Computed values

Calculations on tetragonal Cu₃GaTe₄ [I4̄2m] (on the lattice of Ag3GaTe4) with PBEsol yield a density of states N(E) averaged over approximately EF ± 0.2 eV of 0.719 states/eV per atom, a VRH shear modulus G of 15.46 GPa, an E_VRH of 38.55 GPa, a stiffness matrix element C11 of 38.80 GPa, a stiffness matrix element C12 of 18.32 GPa and a stiffness matrix element C13 of 18.50 GPa.
Calculations on MgCuAgZn6 [Cm] (-0.75% biaxial strain in the (010) plane) with r²SCAN+D3(BJ) yield a density of states N(E) averaged over approximately EF ± 0.2 eV of 0.233 states/eV per atom.
With r²SCAN+D3(BJ), we obtain for 3R-tantalum(IV) selenide (at 4 GPa) a density of states N(E) averaged over approximately EF ± 0.2 eV of 0.740 states/eV per atom and an average electron speed at the Fermi level of 2.945 10⁵ m/s.
With mBEEF, we obtain for tetragonal CaIn₂Sb [P4/mmm] (at 1.5 GPa) a density of states N(E) averaged over approximately EF ± 0.2 eV of 0.443 states/eV per atom and an average electron speed at the Fermi level of 7.531 10⁵ m/s.
With rev-vdW-DF2, we obtain for hexagonal YAgSi [P6₃/mmc] a density of states N(E) averaged over approximately EF ± 0.2 eV of 0.321 states/eV per atom.
Calculations on orthorhombic TiVNiSi₃ [Amm2] with BEEF-vdW yield a density of states N(E) averaged over approximately EF ± 0.2 eV of 0.636 states/eV per atom.
Calculations on trigonal Sr₂In₆Si [P3̄m1] with r²SCAN+SOC yield a density of states N(E) averaged over approximately EF ± 0.2 eV of 0.415 states/eV per atom.
Calculations on Nb7Co [Im-3m] with PBEsol yield a density of states N(E) averaged over approximately EF ± 0.2 eV of 0.947 states/eV per atom, an electron spin polarization in an energy window around EF of 1.22 % and a max. atomic spin moment ms of 0.412 Bohr magnetons.
Calculations on rhombohedral Nb₆Re [R3̄] with PBEsol yield a density of states N(E) averaged over approximately EF ± 0.2 eV of 0.945 states/eV per atom.
Calculations on MnFe5Al4 [P4/mmm] with LDA yield a density of states N(E) averaged over approximately EF ± 0.2 eV of 1.146 states/eV per atom, an electron spin polarization in an energy window around EF of -14.46 % and a max. atomic spin moment ms of 1.611 Bohr magnetons.
Calculations on Au4NiCd [P4/mmm] with PBEsol+SOC yield a density of states N(E) averaged over approximately EF ± 0.2 eV of 0.424 states/eV per atom.
Calculations on Sc3FeN [Pm-3m] with MS2 yield a density of states N(E) averaged over approximately EF ± 0.2 eV of 0.737 states/eV per atom, an electron spin polarization in an energy window around EF of -14.64 % and a max. atomic spin moment ms of 2.214 Bohr magnetons.